Computed values

1. monoclinic Li$_{2}$HfS$_{3}$ (C2/m): PBE energy of formation -1.53 eV/atom
2. tetragonal Li$_{2}$TiSnO$_{5}$ (P4/nmm): HSE06 calculated band gap 5.07 eV
3. orthorhombic UPdGe (Pnma): r2SCAN density 11.46 g/cm³, energy above competing phases -125 meV/atom, cohesive energy 5.14 eV/atom, states at Fermi level 0.63 per eV per atom
4. orthorhombic Ti$_{3}$SbN (Cmcm): r2SCAN density 6.25 g/cm³, cohesive energy 5.39 eV/atom, states at Fermi level 0.76 per eV per atom
5. Lu2Mo2O7 (I41/a): r2SCAN+U volume 12.1 Å³/atom
6. trigonal OsTcCl$_{6}$ (P$\bar{3}$1m): r2SCAN+rVV10 density 4.48 g/cm³, energy above competing phases 94 meV/atom, cohesive energy 3.66 eV/atom
7. tetragonal LaRe$_{2}$B$_{2}$ (I4/mmm): r2SCAN net moment 0.00 μB/atom
8. hexagonal Sc$_{2}$Pd (P$\bar{6}$2m): PBE energy of formation -0.59 eV/atom
9. orthorhombic Li$_{3}$BeO(PO$_{4}$) (Pna2$_{1}$): HSE06 calculated least direct gap 7.64 eV, density 2.61 g/cm³
10. Sr4Mn2Fe2O9 (I4mm): r2SCAN volume 13.2 Å³/atom
11. ReTcCl8 (Pc): r2SCAN+rVV10 volume 23.6 Å³/atom
12. Na2SrNiF6 (Pc): r2SCAN (remark: the magnetic order is undecided) largest atomic moment 1.71 μB, magnetisation 0.18 T, lead of parallel spins over the best other order 0.0 meV per magnetic atom